tetragonal PbSnTe2 [P4/mmm] was studied in PBE, where its PbTe–SnTe mixing energy (Fm-3m endmembers as reference) equals 6.233 meV atom⁻¹.